C6F15P (R-3), at 4.5 GPa by HSE06+D3 -> calculated lowest direct bandgap 6.194 eV
VRb2Cl2Br4 (I4/mmm), spins parallel by PBEsol -> average volume per atom 29 Å³ per atom
ordered K3Zn0.5Cd0.5H5 (I-42m), +2% biaxial strain in the (001) plane by rSCAN -> calculated bandgap 4.0 eV
Sn4CuPdNi2 (P-3m1) by v2-sregTM -> electronic density of states near the Fermi level (within about 0.2 eV) 0.490 states/eV per atom